Task: estimate the HSE06-D3(BJ)//r²SCAN+rVV10 result for the reaction Al* + 3 F* + 2 SiCl4(g) → Al vacancy + AlFCl2(g) + 2 SiFCl3(g) at a top Al atom (originally bonded to 3 F and 3 O) on F-terminated α-Al2O3(0001) (10.2 F/nm²) (on a reconstructed surface, cell area 1.37 nm²) (remark: r2SCAN+rVV10 missed its lab check on which materials etch; the starting site has a lower form; the surface has many rebuilt forms, and lower ones may exist).
Answer: energy change of the overall reaction per etched atom 3.98 eV

Q: What does HSE06-D3(BJ)//r²SCAN+rVV10 give for the reaction Al* + 3 F* + 2 Ga(NMe2)3(g) → Al vacancy + AlF(NMe2)2(g) + 2 GaF(NMe2)2(g) at a top Al atom (originally bonded to 5 F) on α-AlF3(01-12) (CN = 5 site) (surface unit cell of 1.92 nm²) (remark: r2SCAN+rVV10 missed its lab check on which materials etch)?
A: The energy change of the overall reaction per etched atom is 5.75 eV.

Q: What does HSE06-D3(BJ)//r²SCAN+rVV10 give for the reaction Hf* + 4 F* + 4 CH4(g) → Hf vacancy + Hf(CH3)4(g) + 4 HF(g) at a top Hf atom (originally bonded to 6 F) on HfF4(100) (1.52 nm² cell) (remark: r2SCAN+rVV10 missed its lab check on which materials etch)?
A: The energy change of the overall reaction per etched atom is 12.57 eV.

Q: What does rev-vdW-DF2//r²SCAN+rVV10 give for the reaction Hf* + 4 Cl* + H(Me2amd)(g) → Hf vacancy + HfCl3(Me2amd)(g) + HCl(g) (Me2amd = N,N'-dimethylacetamidinate) at a top Hf atom (originally bonded to 4 O and 3 Cl) on Cl-terminated (-111) surface of monoclinic HfO2 with 9.2 Cl atoms per nm² (surface unit cell of 1.31 nm²) (remark: r2SCAN+rVV10 missed its lab check on which materials etch; includes the strain of a crowded layer; may include a rearrangement of the surface)?
A: The energy change of the overall reaction per etched atom is 0.76 eV.

Task: estimate the ωB97M-V//r²SCAN+rVV10 result for the reaction Zr* + 4 F* + Zn(C2H5)2(g) → ZrF3(C2H5)(g) + ZnF(C2H5)(g) at the added Zr atom (originally bonded to 6 F) on β-phase ZrF4(100) with a single added ZrF4 unit (surface unit cell of 1.54 nm²) (remark: r2SCAN+rVV10 missed its lab check on which materials etch).
Answer: energy change of the overall reaction per etched atom 3.19 eV

Q: What does rev-vdW-DF2//r²SCAN+rVV10 give for the reaction Ga* + 3 F* + 2 Ga(NMe2)3(g) → Ga vacancy + 3 GaF(NMe2)2(g) at a top Ga atom (originally bonded to 3 F and 2 O) on fluorine-passivated β-Ga2O3(010) with 11.6 fluorine atoms per nm² (surface unit cell of 1.37 nm²) (remark: r2SCAN+rVV10 missed its lab check on which materials etch; the surface is metastable, as it has a lower form)?
A: The energy change of the overall reaction per etched atom is 3.28 eV.

Q: What does HSE06-D3(BJ)//r²SCAN+rVV10 give for the reaction Hf* + 4 F* + 2 Al(CH3)3(g) → Hf vacancy + HfF2(CH3)2(g) + 2 AlF(CH3)2(g) at a top Hf atom (originally bonded to 6 F) on amorphous HfF4 model (surface unit cell of 1.39 nm²) (remark: r2SCAN+rVV10 missed its lab check on which materials etch; one site of one small amorphous model)?
A: The energy change of the overall reaction per etched atom is 3.09 eV.